(110) rock-salt CaSe surface (space group Fm-3m, #225), 8.3 Å film
functional: r2SCAN
calculated smallest direct gap: 2.615 eV
measured: bulk CaSe (NaCl structure, Fm-3m): smallest direct gap = 4.9 eV (2 K, at X)

ordered CaCl1.5Br0.5 (space group P-6m2, #187)
functional: PBEsol
lattice constant a: 4.710 Å
lattice constant c: 10.68 Å
density: 2.155 g/cm³
mean distance to the nearest neighbour: 2.662 Å
shortest distance between two atoms: 2.595 Å

(100) Cd3SeTe2 surface (space group Imm2, #44), 4.5 Å film
functional: PBEsol
surface energy: 0.2 J/m2

GeBi2Te4 (space group R3m, #160), isolated sheet, 1 layer
functional: MS2
remark: doubtful: it includes the strain energy of another functional's geometry
formation energy: -0.1 eV/atom

CdHgSTe (space group R3m), (11-20) surface, 8.7 Å film
functional: PBEsol
surface energy: 0.2 J/m2

ordered GaTe0.5Se0.5 (space group R3m, #160), isolated sheet, 2 layers
functional: PBEsol+D3
remark: doubtful
ionization potential: 5.3 eV

KO (space group P-62m, #189)
functional: PBE
density: 2.417 g/cm³
mean distance to the nearest neighbour: 2.109 Å
lattice constant a: 7.143 Å
lattice constant c: 5.141 Å
mean distance from O to its nearest neighbour: 1.539 Å
measured: KO (Cmce): density = 2.4 g/cm³

ordered WS0.5Se1.5 (space group C2/m, #12), isolated sheet, 1 layer
functional: PBE+D3(BJ)
remark: doubtful
electron affinity: 3.4 eV